DFT results

According to r2SCAN+rVV10, ZnMn3Te4 (P-3m1) has a magnetic moment of 0.0 μB/atom.